We ran DFT-PBE on Ge₅C (P6̄2m, #189) and found that its electronic DOS in a window of about ±0.4 eV centered on the Fermi energy is 0.074 states/eV per atom.

We ran PET-OMat-S (machine-learned potential) on InBAsSb (R3m, #160) (P = 1 GPa) and found that its average volume per atom is 21.5 Å³ per atom.

We ran PET-OMat-S (machine-learned potential) on Ag₃Zn (Cmmm, #65) and found that its average volume per atom is 17.1 Å³ per atom.

We ran DFT-r2SCAN on A15 triniobium aluminide (Pm3̄n, #223) (remark: doubtful: the average over energy may be far from the value at the Fermi level itself, and can even change the other way) and found that its electronic DOS in a window of about ±0.2 eV centered on the Fermi energy is 1.481 states/eV per atom.